Simulation summary

Task: estimate the PET-OMat-S (machine-learned potential) result for BaAu4Sb (F-43m).
Answer: softest optical mode frequency at q = 0 (negative if unstable) 38.45 cm⁻¹

Q: What does DFT-r2SCAN give for K2HgSiSe4 (I-42m, #121)?
A: The softest optical mode frequency at q = 0 (negative if unstable) is 33.96 cm⁻¹, the mean electronic dielectric constant ε∞ is 5.195, the n∞ (orientational average) is 2.279 and the birefringence Δn (ne − no) is 0.449.

Q: What does PET-OMat-S (machine-learned potential) give for InGa2Al2N5 (R3m)?
A: The softest optical mode frequency at q = 0 (negative if unstable) is 72.12 cm⁻¹, the mean phonon thermal conductivity κph at a temperature of 300 K is 70.18 W/(m·K), the lattice contribution to the thermal conductivity normal to the c axis at room temperature is 89.72 W/(m·K) and the lattice thermal conductivity (κxx + κyy + κzz)/3 at room temperature with one isotope per element is 75.18 W/(m·K).

Q: What does DFT-PBEsol give for MnPb4 (Im-3m, #229)?
A: The softest optical mode frequency at q = 0 (negative if unstable) is -33.79 cm⁻¹.

Task: estimate the DFT-PBEsol result for Sn7Sb (I-42m, #121) (in the Sn7Ge lattice).
Answer: softest optical mode frequency at q = 0 (negative if unstable) 22.60 cm⁻¹

Q: What does DFT-PBEsol give for Zr3CoNi2Zn3 (P-62m)?
A: The softest optical mode frequency at q = 0 (negative if unstable) is 119.5 cm⁻¹.

Q: What does DFT-r2SCAN give for Ca3InN (Pm-3m, #221)?
A: The softest optical mode frequency at q = 0 (negative if unstable) is 108.5 cm⁻¹ and the 300 K electron mean free path is 6.660 nm.

Q: What does DFT-HSE06 give for TaNi5 (P-62m) (-3% uniaxial strain along [0001])?
A: The softest optical mode frequency at q = 0 (negative if unstable) is 141.8 cm⁻¹.

Task: estimate the DFT-PBEsol result for Z phase (TaCrN) ((001) plane strained biaxially by -1.5%).
Answer: softest optical mode frequency at q = 0 (negative if unstable) 110.5 cm⁻¹

Task: estimate the HSEsol+SOC result for ZrPtPd2 (P4/mmm, #123).
Answer: softest optical mode frequency at q = 0 (negative if unstable) 132.9 cm⁻¹

Q: What does GFN1-xTB (tight binding) give for Ag2HgBr2I2 (P1, #1)?
A: The softest optical mode frequency at q = 0 (negative if unstable) is 37.66 cm⁻¹.

Task: estimate the DFT-r2SCAN result for Sr2Fe2OSe2F2 (I4/mmm) (at 12 GPa).
Answer: softest optical mode frequency at q = 0 (negative if unstable) 106.9 cm⁻¹